Simulation summary

According to rMS-RPBEl, PtCu6 (R-3) has an average volume per atom of 12 Å³/atom.

According to PBEsol, Fe3B (I-42m) (+3% biaxial strain in the (001) plane, other dimensions held) has an average nearest-neighbor distance of 2.149 Å, a shortest bond length from B to its first coordination sphere of 2.135 Å and a maximum distance from B to its first-shell neighbors of 2.187 Å.

At the r2SCAN level, ZrCo6Ge6 (P6/mmm) shows a ΔH_f of -0.2 eV/atom.

According to rVV10, C6H5FN2 (P-1) (P = 6 GPa) (remark: doubtful: this method may have relaxed the cell to another structure than the given one) has a theoretical E_g of 2.9 eV.

According to TASK, C6H13ClN2 (Cmc2_1) (P = 1 GPa) has a conduction-band effective mass of 1.41 m_0.

At the r2SCAN level, ordered Ga0.625Al0.375Se0.875S0.125 (P3m1) (P = 0.5 GPa) shows a hole effective mass (harmonic mean over directions) of 0.630 m_0.

According to PBEsol+DMFT, AuCu2GaS4 (I-42m) (+2% biaxial strain parallel to (001)) has a largest long-lived d-shell local moment in the paramagnetic state of 0.018 μ_B, a max. d-shell μ_inst of 0.414 μ_B and a ratio of the quasiparticle effective mass to the band mass of 1.007.

At the r2SCAN+rVV10 level, Zn4MnSe4Te (I-4) shows a hole effective mass (harmonic mean over directions) of 0.273 m_0 and a largest on-site spin moment of 4.425 μ_B.